Ti$_2$NbVSi$_3$Pd (space group Pmmm), superlattice with a 2 + 2 repeat
functional: GGA-PBEsol
ΔE$_f$: -0.5 eV per atom

Mo$_4$NbTaTi$_2$ (space group P2/m), superlattice with a 1 + 1 repeat
functional: r²SCAN+SOC
DOS within ~0.4 eV of E$_F$: 0.995 states/eV per atom

In$_2$AlScN$_4$ (space group P2/m), superlattice with a 1 + 1 repeat
functional: DFT-LDA
remark: doubtful: it includes the strain energy of another functional's geometry
ΔE$_f$: -0.9 eV per atom

boron phosphide (BP), ultrathin sheet, 2L, θ = 0°, B-over-hollow registry
functional: rev-vdW-DF2
remark: doubtful
conduction band minimum below the vacuum level: 4.4 eV

zirconium nitride bromide (ZrNBr), ultrathin sheet, two monolayers in the same orientation, bromine above zirconium
functional: PBE+D3(BJ)
bilayer E$_{bind}$ per unit area: 0.302 J m⁻²

Pb$_4$Pd (space group Ccce)
functional: GGA-PBEsol
atomic volume: 27 Å3/atom

Hf$_3$CN (space group R32)
functional: GGA-PBEsol
DOS within ~0.4 eV of E$_F$: 0.552 states/eV per atom

Bi$_2$Te$_2$S, ultrathin sheet, double layer, interlayer rotation 180°, Te at the S top site
functional: r²SCAN+D3(BJ)
bilayer E$_{bind}$ per unit area: 0.298 J m⁻²

HfTiZr2N4 (space group P2/m), 2 + 2 superlattice
functional: optB86b-vdW
remark: doubtful: it includes the strain energy of another functional's geometry
ΔE$_f$: -1.9 eV per atom

TiVO4 (space group Cmmm), 1 + 1 superlattice
functional: DFT-LDA
remark: doubtful: it includes the strain energy of another functional's geometry
ΔE$_f$: -3.0 eV per atom

Au2CuPdIn3Sn (space group Pmm2), 3 + 3 superlattice
functional: GGA-PBE
ΔE$_f$: -0.2 eV per atom

ZrTiN2 (space group P-3m1), 4 + 4 superlattice
functional: PET-OMat-S (machine-learned potential)
atomic volume: 11 Å3/atom